formula	space group	system	functional	result
tetragonal CaAuZn2Ge	I4mm, No. 107	-	MACE-MPA-0 (machine-learned potential)	elastic constant C44 29.97 GPa; νH 0.333; polycrystalline longitudinal elastic wave velocity vl 3.697 km s⁻¹; transverse sound velocity vt of the polycrystalline aggregate 1.849 km s⁻¹; elastic Debye temperature θD 228.0 K
rhombohedral ordered AlP0.5As0.5	R3m, No. 160	same cell size and shape as Ga2PAs	PBEsol	calculated band gap 1.22 eV
AlB2-type ScB2	-	(0001) plane strained biaxially by +1.6%, remaining dimensions unchanged	PBEsol	electronic density of states near the Fermi level (within about 0.2 eV) 0.307 states/eV per atom; average Fermi velocity 6.024 10⁵ m/s; strain-induced change in total energy 8.449 meV/atom; mean in-plane stress σ∥ (positive = tensile) 8.484 GPa
monoclinic Na2LaBiSe4	P2/m, No. 10	-	r2SCAN+D4	harmonic average of the effective mass of holes over crystal directions 0.502 m0